Computed values

[r²SCAN] MoCu5 (space group P4/mmm), (110) surface, 9.0 Å film: mean nearest-neighbor separation = 2.487 Å, separation of the film's two opposite outermost atomic planes = 7.124 Å, minimum distance between any two atoms = 2.439 Å
[HSE] Hg2Mo2O7 (space group P2/c): calculated largest Eg near the Fermi energy = 3.474 eV, calculated occupied-unoccupied gap = 3.474 eV
[BEEF-vdW] NiSeO3 (space group Pnma) (remark: not the ground state): net spin moment = 0.4 μ_B/atom
[GGA-PBEsol] CdZn2S3(010) surface (space group Cc), 5.9 Å film: calculated bandgap = 2.1 eV
[BEEF-vdW] Ti5Ni4P4 (space group P-1), neutral vacant titanium site (Va_Ti) (4-fold site), 26-atom cell, from the pure elements (remark: doubtful: it includes the strain energy of another functional's geometry): formation energy = 3.1 eV
[r²SCAN+rVV10] BaLaRu2Ge2 (space group P4mm), platinum at the ruthenium position (Pt_Ru), 1 in 8: electronic density of states near the Fermi level (within about 0.4 eV) = 0.612 states/eV per atom
[r²SCAN] MgTi3Co4 (space group R-3m), neutral magnesium-on-cobalt antisite (Mg_Co) (next to 6 Co, 3 Mg and 5 Ti), 32-atom cell: electronic density of states near the Fermi level (within about 0.4 eV) = 0.413 states/eV per atom, electron spin polarization in an energy window around EF = 56.65 %, total magnetic moment per cell = 7.193 Bohr magnetons, largest on-site spin moment = 1.101 Bohr magnetons
[rVV10] BiSbSeTe2 (space group R-3m): elastic stiffness c44 = 22.75 GPa, Poisson's ratio (Voigt–Reuss–Hill average) = 0.259
[HSE] Pt4Cu5Ge(001) surface (space group P-1), 11.5 Å film (remark: doubtful: the average over energy may be far from the value at the Fermi level itself, and can even change the other way): electronic density of states near the Fermi level (within about 0.2 eV) = 0.220 states/eV per atom
[HSE] Ga3AlSeTe5 (space group Cm): calculated largest Eg near the Fermi energy = 1.260 eV, calculated occupied-unoccupied gap = 1.260 eV
[DFT-LDA] NiIn2 (space group Fddd), (010) surface, 9.4 Å film: electronic density of states near the Fermi level (within about 0.2 eV) = 0.490 states/eV per atom
[GGA-PBEsol] CdAs2(001) surface (space group P41212), 20.6 Å film: IP = 4.6 eV